Sr2SnS3 in Immm; r2SCAN+rVV10; distance to the next valence band 1.58 eV
trigonal Ca2Pd4GeSi in P-3m1, No. 164; r²SCAN; electrons per atom (filled shells, Si 3p) 3.1; band centre from the Fermi level (filled shells, Si 3p) -3.26 eV
triclinic C11H12Br2N2Pd in P-1, No. 2; r2SCAN+rVV10; mean Bader charge (N) -1.31 e; mean Bader charge (H) 0.10 e; mean Bader charge (Pd) 0.52 e; mean Bader charge (C) 0.18 e; mean Bader charge (Br) -0.52 e
hexagonal copper(II) selenide in P6_3mc, No. 186; r²SCAN; formation energy -0.17 eV/atom; vs experiment: CuSe (P63/mmc): formation enthalpy -39.5 kJ/mol (298 K)
tetragonal Mg4Ru in I4/m, No. 87; r²SCAN; interband ε2 (0.5 eV) 30; interband ε2 (0.75 eV) 43; interband ε2 (1 eV) 30; interband ε2 (1.25 eV) 22; interband ε2 (1.5 eV) 15; interband ε2 (2 eV) 15
tetragonal Ca3Mg2Zn in P4/mmm, No. 123; r²SCAN; electrons per atom (filled shells, Zn 3d) 10; band centre from the Fermi level (filled shells, Zn 3d) -7.11 eV
CaLaB12 in P4/mmm; r²SCAN; states at the Fermi level 0.077 per eV per atom
La2ScCrS6 in P21/c; r²SCAN; mean Bader basin volume (La) 20.5 Å³; mean Bader basin volume (Sc) 9.9 Å³; mean Bader basin volume (Cr) 9.7 Å³; mean Bader basin volume (S) 26.0 Å³